Computed values

DFT-r2SCAN predicts that a Sc-on-Si substitution paired with a Ti-on-Si substitution in 4H-SiC (remark: at or just beyond a band edge in HSE06) has a (0/+1) charge transition level above the VBM of -0.25 eV.

DFT-HSE06 gives a Cl-on-O substitution in Nd(SO₄)(OH) (P2₁/c) (Wyck. 4e, frac. coords [0.24, 0.59, 0.04]) (remark: further charges may be stable; 4f levels left out) a (-1/+1) charge transition level above the VBM of 4.54 eV and a (-1/+1) charge transition level below the CBM of 2.84 eV.

r2SCAN with HSE06 band edges predicts that a Cl-on-O substitution in kieserite (MgSO₄·H₂O) (site 4e, (x, y, z) = (0, 0.88, 0.25), μ limit with the lowest defect E_form) has a formation energy with the Fermi level at midgap of 2.89 eV.

DFT-r2SCAN gives the (010) ZnBeSe₂ surface (Pmc2₁) (ZnSe termination above Be) a surface energy of 0.47 J m-2.

DFT-HSE06 predicts that F migration by the interstitial mechanism in BeO (wurtzite, charge +1) (remark: At the highest saddle the closed shell isn't the lowest electronic state; this method missed its lab check) has a ΔEm for three-dimensional migration of 2.88 eV.

DFT-r2SCAN gives the (111) double perovskite Ba₂CaOsO₆ surface (Ba termination above 3 O and, on the other side, Ca termination above Ba) a surface energy averaged over both terminations of 1.19 J m-2 and a mean surface stress (fxx + fyy)/2 (tension positive) of 1.2 N/m.

DFT-r2SCAN predicts that a Mg-on-Ga substitution paired with a H interstitial in monoclinic Ga₂O₃ has a (0/+1) charge transition level above the VBM of -0.08 eV.

r2SCAN+rVV10 with HSE06 band edges gives an As vacancy in K₂LiInAs₂ (Cmce) (8f site at (0, 0.1, 0.23), most favorable growth conditions for the defect) (remark: further charges may be stable) a formation energy with the Fermi level at midgap of 0.86 eV.

r2SCAN with HSE06 band edges gives H on O's site in ferroelectric LiNbO3 (R3c) (in the growth that favours it most) (remark: further charges may be stable) a ΔEf(q = +1) with the Fermi energy at the VBM of -2.05 eV and a ΔEf(q = -1) with the Fermi energy at the VBM of 7.53 eV.

r2SCAN with HSE06 band edges predicts that Sr vacancy in SrGa2Ge2O8 (P21/c) (remark: further charges may be stable) has a number of unpaired electrons (q = +2) of 2, a number of unpaired electrons (q = -1) of 1 and a number of unpaired electrons (q = -2) of 0.00.

DFT-r2SCAN predicts that the (100) PdSe surface (P4₂/m) (half a plane of Pd termination above 2 Se) has an electron work function of 5.31 eV.

r2SCAN+rVV10 with HSE06 band edges predicts that a C-on-N substitution in PtN₂S₂ (C2/m) has a (0/+1) charge transition level above the VBM of 1.49 eV, a (0/+1) charge transition level below the CBM of 1.18 eV, a (-1/0) charge transition level above the VBM of 1.95 eV and a (-1/0) charge transition level below the CBM of 0.72 eV.